At the r2SCAN level, monoclinic CdCuO₆Se₂ in P2₁/c shows a density of states effective mass for electrons of 18 m₀, an effective DOS N_c (T = 300 K) of 1.9e+21 cm^-3, a splitting between the lowest CB and the next like-spin CB of 0.00 eV, a hole effective mass of 10 m₀, a density of states effective mass of holes of 5.6 m₀ and an effective density of states at the valence band edge at 300 K of 3.4e+20 cm^-3. According to r2SCAN+rVV10, monoclinic C₁₂H₁₄AgF₆N₆Sb in C2/c has a density of states effective mass for electrons of 8.2 m₀, an effective DOS N_c (T = 300 K) of 5.9e+20 cm^-3, an energy difference between the first and second conduction bands of 0.00 eV, a hole effective mass of 8.9 m₀, a density of states effective mass of holes of 12 m₀ and an effective density of states at the valence band edge at 300 K of 1e+21 cm^-3. At the r2SCAN level, Na2SnO3 in C2/m shows a density of states effective mass for electrons of 0.35 m₀, an effective DOS N_c (T = 300 K) of 5.2e+18 cm^-3, an energy difference between the first and second conduction bands of 3.84 eV, a hole effective mass of 10 m₀, a density of states effective mass of holes of 30 m₀ and an effective density of states at the valence band edge at 300 K of 4.1e+21 cm^-3. At the r2SCAN+U+rVV10 level, monoclinic ordered Rb₀.₅K₀.₅FeCl₄ in C2/m shows a density of states effective mass for electrons of 17 m₀, an effective DOS N_c (T = 300 K) of 1.8e+21 cm^-3, a splitting between the lowest CB and the next like-spin CB of 0.00 eV, a hole effective mass of 3.8 m₀, a density of states effective mass of holes of 4.5 m₀ and an effective density of states at the valence band edge at 300 K of 2.4e+20 cm^-3. At the r2SCAN+rVV10 level, trigonal Br₂Cs₃I in P3̄m1 shows a density of states effective mass for electrons of 0.37 m₀, an effective DOS N_c (T = 300 K) of 5.7e+18 cm^-3, an energy difference between the first and second conduction bands of 1.24 eV, a hole effective mass of 6.9 m₀, a density of states effective mass of holes of 9.0 m₀ and an effective density of states at the valence band edge at 300 K of 6.7e+20 cm^-3. At the r2SCAN level, triclinic F₆HgIn in P1̄ shows a density of states effective mass for electrons of 17 m₀, an effective DOS N_c (T = 300 K) of 1.7e+21 cm^-3, a splitting between the lowest CB and the next like-spin CB of 3.00 eV, a hole effective mass of 4.0 m₀, a density of states effective mass of holes of 4.9 m₀ and an effective density of states at the valence band edge at 300 K of 2.8e+20 cm^-3. According to r2SCAN+U+rVV10, VO(SO4)·6H2O in P-1 has a density of states effective mass for electrons of 11 m₀, an effective DOS N_c (T = 300 K) of 9e+20 cm^-3, a splitting between the lowest CB and the next like-spin CB of 0.03 eV, an exchange splitting between the conduction band minima of the two spin channels of 0.75 eV, a hole effective mass of 20 m₀ and a density of states effective mass of holes of 9.3 m₀. At the r2SCAN+U level, triclinic Cl₃Mn₈O₁₀ in P1 shows a density of states effective mass for electrons of 7.3 m₀, an effective DOS N_c (T = 300 K) of 4.9e+20 cm^-3, a splitting between the lowest CB and the next like-spin CB of 0.01 eV, a hole effective mass of 37 m₀, a density of states effective mass of holes of 11 m₀ and an effective density of states at the valence band edge at 300 K of 9.5e+20 cm^-3. According to r2SCAN+U, tetragonal CrO₆Sr₂Zr in I4/m has a density of states effective mass for electrons of 1.8 m₀, an effective DOS N_c (T = 300 K) of 6.2e+19 cm^-3, a splitting between the lowest CB and the next like-spin CB of 1.44 eV, a hole effective mass of 4.8 m₀, a density of states effective mass of holes of 7.5 m₀ and an effective density of states at the valence band edge at 300 K of 5.1e+20 cm^-3. According to r2SCAN+U, CrTaMoO6 in C2/c has a density of states effective mass for electrons of 3.7 m₀, an effective DOS N_c (T = 300 K) of 1.8e+20 cm^-3, a splitting between the lowest CB and the next like-spin CB of 0.21 eV, an exchange splitting between the conduction band minima of the two spin channels of 0.82 eV, a hole effective mass of 2.3 m₀ and a density of states effective mass of holes of 3.0 m₀. At the r2SCAN level, rhombohedral CrCs₂O₁₂Te₃ in R3̄m shows a density of states effective mass for electrons of 2.2 m₀, an effective DOS N_c (T = 300 K) of 8.3e+19 cm^-3, a splitting between the lowest CB and the next like-spin CB of 1.33 eV, a hole effective mass of 4.7 m₀, a density of states effective mass of holes of 4.6 m₀ and an effective density of states at the valence band edge at 300 K of 2.4e+20 cm^-3. According to r2SCAN+U, trigonal CoO₆PbPu in P3̄1c has a density of states effective mass for electrons of 27 m₀, an effective DOS N_c (T = 300 K) of 3.5e+21 cm^-3, a splitting between the lowest CB and the next like-spin CB of 0.00 eV, a hole effective mass of 2.6 m₀, a density of states effective mass of holes of 7.3 m₀ and an effective density of states at the valence band edge at 300 K of 5e+20 cm^-3.